Simulation summary

diamond-cubic germanium, substitutional C adjacent to substitutional N (C_{Ge}–N_{Ge}), in its lowest form at each charge / DD-r²SCAN / charge-state -2 relaxation volume, Fermi level pinned to the valence band edge -12.8 Å^3 / charge-state -2 relaxation volume, Fermi level pinned to the conduction band edge -28.4 Å^3 / biaxial strain coefficient of the defect formation energy ((001) plane, tensile positive), lowest value over all orientations, charge state -2, Fermi energy at the valence-band edge 4 meV/% / largest (most positive) strain derivative of the formation energy among defect orientations, (001) biaxial tension, charge state -2, Fermi level at the valence band maximum 191 meV/% / dE_f/dε for uniaxial stress ∥ [110] (ε > 0 in tension, q = -2, E_F = E_VBM, min. over orientations) -47 meV/% / maximum strain derivative of the defect formation energy over orientations, uniaxial tension along [110], charge state -2, Fermi level at the VBM 170 meV/%
HfZrO4 [Pc], La on Zr's site next to a vacancy of O, an ordered alloy, in its lowest form at each charge / r2SCAN meta-GGA (remark: not checked against measurements) / charge-state +1 relaxation volume, Fermi level pinned to the valence band edge 7.7 Å^3 / charge-state +1 relaxation volume, Fermi level pinned to the conduction band edge 9.8 Å^3 / dE_f/dε_∥ ((001) biaxial strain, tension positive, charge state +1, E_F = E_VBM) -108 meV/% / formation energy strain slope, uniaxial tension ∥ [100], q = +1, E_F − E_VBM = 0 -71 meV/%
zinc-blende ZnSe, substitutional Pb on the Zn site (Pb_{Zn}), in its lowest form at each charge / DD-r²SCAN (remark: not checked against measurements) / charge-state +2 relaxation volume, Fermi level pinned to the valence band edge 24.6 Å^3 / charge-state +2 relaxation volume, Fermi level pinned to the conduction band edge 47.0 Å^3 / dE_f/dε_∥ ((001) biaxial strain, tension positive, charge state +2, E_F = E_VBM) -85 meV/% / formation energy strain slope, uniaxial tension ∥ [110], q = +2, E_F − E_VBM = 0 -43 meV/%
zinc-blende indium phosphide [F-43m, #216], antisite P on the In sublattice adjacent to antisite P on the In sublattice (P_{In}–P_{In}), in its lowest form at each charge / r2SCAN meta-GGA / charge-state +2 relaxation volume, Fermi level pinned to the valence band edge -27.0 Å^3 / charge-state +2 relaxation volume, Fermi level pinned to the conduction band edge 0.3 Å^3 / biaxial strain coefficient of the defect formation energy ((001) plane, tensile positive), lowest value over all orientations, charge state +2, Fermi energy at the valence-band edge -12 meV/% / largest (most positive) strain derivative of the formation energy among defect orientations, (001) biaxial tension, charge state +2, Fermi level at the valence band maximum 163 meV/% / dE_f/dε for uniaxial stress ∥ [110] (ε > 0 in tension, q = +2, E_F = E_VBM, min. over orientations) -100 meV/% / maximum strain derivative of the defect formation energy over orientations, uniaxial tension along [110], charge state +2, Fermi level at the VBM 97 meV/%
anatase (titanium dioxide), La interstitial defect (La_{i}), in the lowest form on its migration path / r2SCAN meta-GGA (remark: a rival form or path lies close; energies and stresses disagree on it; not checked against measurements) / charge-state +3 relaxation volume, Fermi level pinned to the valence band edge 39.7 Å^3 / charge-state +3 relaxation volume, Fermi level pinned to the conduction band edge 38.1 Å^3
cubic boron arsenide, Pd interstitial defect (Pd_{i}), in the lowest form on its migration path / r2SCAN meta-GGA (remark: not checked against measurements) / Ω_rel at q = 0 19.6 Å^3
wurtzite aluminum nitride, substitutional Zr on the Al site adjacent to substitutional Zr on the Al site (Zr_{Al}–Zr_{Al}), in its lowest form at each charge / DD-r²SCAN (remark: not checked against measurements) / charge-state +1 relaxation volume, Fermi level pinned to the valence band edge 18.5 Å^3 / charge-state +1 relaxation volume, Fermi level pinned to the conduction band edge 25.5 Å^3 / dE_f/dε_∥ ((001) biaxial strain, tension positive, charge state +1, E_F = E_VBM) -335 meV/% / dE_f/dε for uniaxial stress ∥ [100] (ε > 0 in tension, q = +1, E_F = E_VBM, min. over orientations) -134 meV/% / maximum strain derivative of the defect formation energy over orientations, uniaxial tension along [100], charge state +1, Fermi level at the VBM -90 meV/%
alpha-alumina, Ta interstitial defect (Ta_{i}), in its lowest form at each charge / r2SCAN meta-GGA (remark: the same atoms are lower as another defect; a doubtful state; not checked against measurements) / charge-state +4 relaxation volume, Fermi level pinned to the valence band edge 25.9 Å^3 / charge-state +4 relaxation volume, Fermi level pinned to the conduction band edge 57.8 Å^3
hafnium oxide (HfO2) [Pca2_1, #29], substitutional Sr on the Hf site adjacent to substitutional Ti on the Hf site (Sr_{Hf}–Ti_{Hf}), in its lowest form at each charge / DD-r²SCAN (remark: not checked against measurements) / charge-state -2 relaxation volume, Fermi level pinned to the valence band edge 11.2 Å^3 / charge-state -2 relaxation volume, Fermi level pinned to the conduction band edge 7.6 Å^3 / dE_f/dε_∥ ((001) biaxial strain, tension positive, charge state -2, E_F = E_VBM) -210 meV/% / formation energy strain slope, uniaxial tension ∥ [100], q = -2, E_F − E_VBM = 0 -37 meV/%
HfSiO4 [I41/amd], interstitial Ge, in the lowest form on its migration path / DFT (PBEsol) (remark: depends on the cell's size; a rival form or path lies close; not checked against measurements) / charge-state +4 relaxation volume, Fermi level pinned to the valence band edge 15.7 Å^3 / charge-state +4 relaxation volume, Fermi level pinned to the conduction band edge 30.3 Å^3
zinc-blende gallium arsenide [F-43m, #216], substitutional Sn on the Ga site adjacent to substitutional Zn on the Ga site (Sn_{Ga}–Zn_{Ga}), in its lowest form at each charge / HSE06 hybrid DFT / Ω_rel at q = 0 10.3 Å^3 / minimum dE_f/dε over defect orientations for biaxial tensile strain in the (001) plane, charge state 0 -54 meV/% / (dE_f/dε_∥)_max over orientations, (001) biaxial strain, tension positive, q = 0 -52 meV/% / dE_f/dε for uniaxial stress ∥ [110] (ε > 0 in tension, q = 0, min. over orientations) -27 meV/% / rate of change of the formation energy with uniaxial-stress tensile strain along [110], q = 0, highest value over orientations -26 meV/%
cubic indium oxide, substitutional Ga on the In site adjacent to a F interstitial defect (Ga_{In}–F_{i}), in its lowest form at each charge / r2SCAN meta-GGA (remark: not checked against measurements) / charge-state -1 relaxation volume, Fermi level pinned to the valence band edge -2.1 Å^3 / charge-state -1 relaxation volume, Fermi level pinned to the conduction band edge -7.5 Å^3 / biaxial strain coefficient of the defect formation energy ((001) plane, tensile positive), lowest value over all orientations, charge state -1, Fermi energy at the valence-band edge 17 meV/% / largest (most positive) strain derivative of the formation energy among defect orientations, (001) biaxial tension, charge state -1, Fermi level at the valence band maximum 29 meV/% / dE_f/dε for uniaxial stress ∥ [110] (ε > 0 in tension, q = -1, E_F = E_VBM, min. over orientations) -27 meV/% / maximum strain derivative of the defect formation energy over orientations, uniaxial tension along [110], charge state -1, Fermi level at the VBM 38 meV/%
monoclinic gallium oxide, substitutional Cl on the O site adjacent to substitutional Fe on the Ga site (Cl_{O}–Fe_{Ga}), in its lowest form at each charge / HSE06 hybrid DFT (remark: not checked against measurements) / charge-state +1 relaxation volume, Fermi level pinned to the valence band edge 11.3 Å^3 / charge-state +1 relaxation volume, Fermi level pinned to the conduction band edge 18.7 Å^3
α-quartz germanium dioxide [P3_121, #152], B interstitial defect (B_{i}), in the lowest form on its migration path / DFT (PBEsol) (remark: depends on the cell's size; a rival form or path lies close; not checked against measurements) / charge-state +3 relaxation volume, Fermi level pinned to the valence band edge -7.5 Å^3 / charge-state +3 relaxation volume, Fermi level pinned to the conduction band edge 7.4 Å^3
cuprous oxide (Cu2O) [Pn-3m, #224], substitutional Zn on the Cu site adjacent to a H interstitial defect (Zn_{Cu}–H_{i}), in its lowest form at each charge / r2SCAN meta-GGA (remark: not checked against measurements) / charge-state -1 relaxation volume, Fermi level pinned to the valence band edge -7.3 Å^3 / charge-state -1 relaxation volume, Fermi level pinned to the conduction band edge -10.2 Å^3
IrSi [Pnma], Ar migration by the interstitial mechanism, on the way Ar takes a site of Si and pushes that atom out, at the highest saddle for diffusion in three dimensions, Ar next to 5 Ir and 4 Si, host Si/Ir displaced off the lattice sites / r2SCAN meta-GGA (remark: rough, from a coarse k-mesh) / trace of the relaxation volume tensor 29.1 Å^3
α-gallium nitride, substitutional Li on the Ga site adjacent to substitutional Mn on the Ga site (Li_{Ga}–Mn_{Ga}), in its lowest form at each charge / r2SCAN meta-GGA (remark: not checked against measurements) / charge-state -1 relaxation volume, Fermi level pinned to the valence band edge 0.2 Å^3 / charge-state -1 relaxation volume, Fermi level pinned to the conduction band edge -5.5 Å^3 / dE_f/dε_∥ ((001) biaxial strain, tension positive, charge state -1, E_F = E_VBM) -25 meV/% / dE_f/dε for uniaxial stress ∥ [100] (ε > 0 in tension, q = -1, E_F = E_VBM, min. over orientations) -38 meV/% / maximum strain derivative of the defect formation energy over orientations, uniaxial tension along [100], charge state -1, Fermi level at the VBM 7 meV/%
c-boron nitride, substitutional Be on the B site adjacent to substitutional C on the N site (Be_{B}–C_{N}), in its lowest form at each charge / r2SCAN meta-GGA (remark: not checked against measurements) / Ω_rel at q = 0 4.9 Å^3 / biaxial strain coefficient of the formation energy, (001) plane, tensile strain positive, charge state q = 0 -188 meV/% / dE_f/dε for uniaxial stress ∥ [110] (ε > 0 in tension, q = 0, min. over orientations) -125 meV/% / rate of change of the formation energy with uniaxial-stress tensile strain along [110], q = 0, highest value over orientations -64 meV/%
CuAu-I ordered InGaAs2, substitutional Au on the Ga site (Au_{Ga}), an ordered alloy, in its lowest form at each charge / DD-r²SCAN (remark: the spin is unsure; not checked against measurements) / Ω_rel at q = 0 2.7 Å^3 / biaxial strain coefficient of the formation energy, (001) plane, tensile strain positive, charge state q = 0 -131 meV/% / formation-energy slope versus tensile strain under uniaxial stress along [100] of the tetragonal cell, q = 0 -65 meV/%
zircon (ZrSiO4), C interstitial defect (C_{i}), in the lowest form on its migration path / r2SCAN meta-GGA (remark: a rival form or path lies close; not checked against measurements) / charge-state -2 relaxation volume, Fermi level pinned to the valence band edge 11.4 Å^3 / charge-state -2 relaxation volume, Fermi level pinned to the conduction band edge 2.6 Å^3
hexagonal La2O3 [P-3m1], Al on La's site next to Zr on La's site, in its lowest form at each charge / HSE06 hybrid DFT (remark: not checked against measurements) / charge-state +1 relaxation volume, Fermi level pinned to the valence band edge -8.4 Å^3 / charge-state +1 relaxation volume, Fermi level pinned to the conduction band edge -7.6 Å^3 / dE_f/dε_∥ ((001) biaxial strain, tension positive, charge state +1, E_F = E_VBM) 374 meV/% / dE_f/dε for uniaxial stress ∥ [100] (ε > 0 in tension, q = +1, E_F = E_VBM, min. over orientations) 58 meV/% / maximum strain derivative of the defect formation energy over orientations, uniaxial tension along [100], charge state +1, Fermi level at the VBM 67 meV/%
diamond cubic Si [Fd-3m], Au on Si's site next to Se on Si's site, in its lowest form at each charge / r2SCAN meta-GGA (remark: the spin is unsure) / charge-state +1 relaxation volume, Fermi level pinned to the valence band edge 9.2 Å^3 / charge-state +1 relaxation volume, Fermi level pinned to the conduction band edge 6.3 Å^3 / dE_f/dε_∥ ((001) biaxial strain, tension positive, charge state +1, E_F = E_VBM) -70 meV/% / dE_f/dε for uniaxial stress ∥ [110] (ε > 0 in tension, q = +1, E_F = E_VBM, min. over orientations) -59 meV/% / maximum strain derivative of the defect formation energy over orientations, uniaxial tension along [110], charge state +1, Fermi level at the VBM -7 meV/%
4H-silicon carbide [P6_3mc, #186], antisite C on the Si sublattice adjacent to antisite C on the Si sublattice (C_{Si}–C_{Si}), in its lowest form at each charge / HSE06 hybrid DFT (remark: not checked against measurements) / charge-state +1 relaxation volume, Fermi level pinned to the valence band edge -15.7 Å^3 / charge-state +1 relaxation volume, Fermi level pinned to the conduction band edge -15.3 Å^3 / dE_f/dε_∥ ((001) biaxial strain, tension positive, charge state +1, E_F = E_VBM) 321 meV/% / dE_f/dε for uniaxial stress ∥ [100] (ε > 0 in tension, q = +1, E_F = E_VBM, min. over orientations) 62 meV/% / maximum strain derivative of the defect formation energy over orientations, uniaxial tension along [100], charge state +1, Fermi level at the VBM 209 meV/%
zinc-blende GaP [F-43m], Cr on Ga's site, in its lowest form at each charge / DD-r²SCAN (remark: not checked against measurements) / Ω_rel at q = 0 0.7 Å^3 / minimum dE_f/dε over defect orientations for biaxial tensile strain in the (001) plane, charge state 0 -43 meV/% / (dE_f/dε_∥)_max over orientations, (001) biaxial strain, tension positive, q = 0 14 meV/% / dE_f/dε for uniaxial stress ∥ [110] (ε > 0 in tension, q = 0, min. over orientations) -57 meV/% / rate of change of the formation energy with uniaxial-stress tensile strain along [110], q = 0, highest value over orientations 15 meV/%
aluminum (Al) [Fm-3m, #225], interstitial Ar (Ar_{i}) diffusion, at rest Ar takes a site of Al and pushes that atom out, at the highest saddle for diffusion in three dimensions, Ar next to 7 Al, host Al displaced off the lattice sites / r2SCAN meta-GGA (remark: rough, from a coarse k-mesh) / trace of the relaxation volume tensor 45.3 Å^3
wurtzite beryllium oxide, Pt interstitial defect (Pt_{i}), in the lowest form on its migration path / DFT (PBEsol) (remark: a rival form or path lies close; not checked against measurements) / Ω_rel at q = 0 25.1 Å^3
beta-silicon nitride, substitutional Hf on the Si site adjacent to a missing N atom (Hf_{Si}–v_{N}), in its lowest form at each charge / r2SCAN meta-GGA (remark: not checked against measurements) / Ω_rel at q = 0 6.6 Å^3
monoclinic zirconia [P2_1/c, #14], substitutional Ge on the Zr site adjacent to substitutional Ge on the Zr site (Ge_{Zr}–Ge_{Zr}), in its lowest form at each charge / DD-r²SCAN (remark: not checked against measurements) / charge-state -2 relaxation volume, Fermi level pinned to the valence band edge 6.8 Å^3 / charge-state -2 relaxation volume, Fermi level pinned to the conduction band edge 6.2 Å^3 / dE_f/dε_∥ ((001) biaxial strain, tension positive, charge state -2, E_F = E_VBM) 53 meV/% / formation energy strain slope, uniaxial tension ∥ [100], q = -2, E_F − E_VBM = 0 -86 meV/%
α-quartz SiO2 [P3221], Ge on Si's site next to a vacancy of O, in its lowest form at each charge / DD-r²SCAN (remark: not checked against measurements) / Ω_rel at q = 0 -7.3 Å^3 / biaxial strain coefficient of the formation energy, (001) plane, tensile strain positive, charge state q = 0 30 meV/% / dE_f/dε for uniaxial stress ∥ [100] (ε > 0 in tension, q = 0, min. over orientations) 2 meV/% / rate of change of the formation energy with uniaxial-stress tensile strain along [100], q = 0, highest value over orientations 33 meV/%
rutile tin dioxide, substitutional Pd on the Sn site (Pd_{Sn}), in its lowest form at each charge / HSE06 hybrid DFT (remark: not checked against measurements) / charge-state +1 relaxation volume, Fermi level pinned to the valence band edge -4.4 Å^3 / charge-state +1 relaxation volume, Fermi level pinned to the conduction band edge 4.4 Å^3
bixbyite yttrium oxide, substitutional Ge on the Y site adjacent to a H interstitial defect (Ge_{Y}–H_{i}), in its lowest form at each charge / HSE06 hybrid DFT (remark: not checked against measurements) / charge-state +2 relaxation volume, Fermi level pinned to the valence band edge -6.4 Å^3 / charge-state +2 relaxation volume, Fermi level pinned to the conduction band edge 2.9 Å^3 / biaxial strain coefficient of the defect formation energy ((001) plane, tensile positive), lowest value over all orientations, charge state +2, Fermi energy at the valence-band edge 22 meV/% / largest (most positive) strain derivative of the formation energy among defect orientations, (001) biaxial tension, charge state +2, Fermi level at the valence band maximum 93 meV/% / dE_f/dε for uniaxial stress ∥ [110] (ε > 0 in tension, q = +2, E_F = E_VBM, min. over orientations) -12 meV/% / maximum strain derivative of the defect formation energy over orientations, uniaxial tension along [110], charge state +2, Fermi level at the VBM 47 meV/%
Al1 Hf1 [Cmcm, #63], one excess Hf atom, having taken the site of one Al, which it pushed off / r2SCAN meta-GGA (remark: may depend on the cell's size) / defect relaxation volume (192-site supercell) 29.2 Å^3 / separation between the defect atom and its nearest Al neighbour 2.76 angstrom